First-principles data

gaseous Ga(OH)(Me-amd)2⁺, doublet, cation of: bis(N,N'-dimethylacetamidinato)(hydroxo)gallium
functional: ωB97X-D3(BJ)
lowest Hirshfeld spin population on one N,N'-dimethylacetamidinato ligand: 0.00
highest Hirshfeld spin population on one N,N'-dimethylacetamidinato ligand: 0.98